Compound  Space group  Method  Density of states within about 0.2 eV of the Fermi energy [states/eV per atom]
Ti6Zn2C  P-62m  DFT-LDA  1.289